Calculations on vacancy-mediated migration of K in rhodium aluminide (RhAl) [Pm$\bar{3}$m] (substituting for Rh, as a complex with a vacant Rh site) with r²SCAN yield a Bader charge on K in the most stable configuration of 0.42 e, a K magnetic moment in the lowest-energy configuration of 0 μB, a relaxation volume in the lowest-energy state of 10.2 Å3, a d$_{min}$(K-Al) in the lowest-energy configuration of 2.70 Å and a d$_{min}$(K-Rh) in the lowest-energy configuration of 2.95 Å.